According to HSE06@PBE, beta-N4Si3 has a computed band gap of 5.7 eV. Experimentally, N4Si3 (amorphous) has a band gap of 5.0 eV (298 K).